r²SCAN+rVV10 gives hexagonal La5Si3Br in P6_3/mcm a ρ_calc of 5.67 g/cm3, an energy above the convex hull of competing phases of 42 meV atom⁻¹, a cohesive energy (E_coh) of 5.07 eV/atom and a DOS at the Fermi level of 0.46 per eV per atom.

r²SCAN gives tetragonal YZr8Al3 in P4/mmm a ρ_calc of 5.78 g/cm3, an energy above the convex hull of competing phases of 44 meV atom⁻¹, a cohesive energy (E_coh) of 5.30 eV/atom and a DOS at the Fermi level of 0.94 per eV per atom.

r²SCAN predicts that La2MoN3 in Immm has a ρ_calc of 7.26 g/cm3, an energy above the convex hull of competing phases of 39 meV atom⁻¹, a cohesive energy (E_coh) of 5.91 eV/atom and a DOS at the Fermi level of 0.45 per eV per atom.

r²SCAN predicts that tetragonal Mn3Fe3Co2Ni4 in P4mm has a ρ_calc of 7.93 g/cm3, an energy above the convex hull of competing phases of 56 meV atom⁻¹, a cohesive energy (E_coh) of 4.50 eV/atom and a DOS at the Fermi level of 0.78 per eV per atom.

r²SCAN gives rhombohedral LiPt2AlO6 in R3 a ρ_calc of 8.61 g/cm3 and a cohesive energy (E_coh) of 4.84 eV/atom.

r²SCAN predicts that trigonal Bi2Mg4O9 in P-3c1 has a ρ_calc of 6.35 g/cm3, an energy above the convex hull of competing phases of -8 meV atom⁻¹ and a cohesive energy (E_coh) of 4.50 eV/atom.

r²SCAN predicts that epsilon-NbN in P63/mmc has a ρ_calc of 8.25 g/cm3, an energy above the convex hull of competing phases of -99 meV atom⁻¹, a cohesive energy (E_coh) of 6.94 eV/atom and a DOS at the Fermi level of 0.13 per eV per atom. In the lab, NbN (hexagonal) shows a density of 8.4 g/cm³. In the lab, NbN (phase not stated) shows a cohesive energy of 347 kcal/mol.

r²SCAN predicts that tetragonal HfZr4Ta2Nb3Al30 in I4mm has a ρ_calc of 5.02 g/cm3, an energy above the convex hull of competing phases of 26 meV atom⁻¹, a cohesive energy (E_coh) of 4.75 eV/atom and a DOS at the Fermi level of 0.24 per eV per atom.

r²SCAN predicts that monoclinic Ca2HfSnO6 in P2_1/c has a ρ_calc of 6.27 g/cm3, an energy above the convex hull of competing phases of -6 meV atom⁻¹ and a cohesive energy (E_coh) of 6.17 eV/atom.

GGA-PBEsol predicts that cubic Er2Ir6B in Fm-3m has a ρ_calc of 18.64 g/cm3, an energy above the convex hull of competing phases of -54 meV atom⁻¹ and a DOS at the Fermi level of 0.42 per eV per atom.

r²SCAN gives tetragonal Na3CuTa2Sb2O12 in P4_2/n a ρ_calc of 6.82 g/cm3, an energy above the convex hull of competing phases of 46 meV atom⁻¹ and a cohesive energy (E_coh) of 5.27 eV/atom.

r²SCAN gives SrSc6Bi3 in P4mm a ρ_calc of 5.77 g/cm3, an energy above the convex hull of competing phases of 165 meV atom⁻¹, a cohesive energy (E_coh) of 3.76 eV/atom and a DOS at the Fermi level of 0.58 per eV per atom.

r²SCAN gives trigonal CsK2YNb2O8 in P-3m1 a ρ_calc of 3.95 g/cm3, an energy above the convex hull of competing phases of 7 meV atom⁻¹ and a cohesive energy (E_coh) of 5.86 eV/atom.

r²SCAN gives orthorhombic ZrNb2AlC2 in Cmcm a ρ_calc of 6.40 g/cm3, an energy above the convex hull of competing phases of 17 meV atom⁻¹, a cohesive energy (E_coh) of 6.95 eV/atom and a DOS at the Fermi level of 0.34 per eV per atom.

r²SCAN gives L10 CoNi in P4/mmm a ρ_calc of 9.19 g/cm3, an energy above the convex hull of competing phases of 12 meV atom⁻¹, a cohesive energy (E_coh) of 4.70 eV/atom and a DOS at the Fermi level of 0.62 per eV per atom.

r²SCAN predicts that Cu3Si in P63/mmc has a ρ_calc of 7.80 g/cm3, an energy above the convex hull of competing phases of 24 meV atom⁻¹, a cohesive energy (E_coh) of 4.14 eV/atom and a DOS at the Fermi level of 0.25 per eV per atom.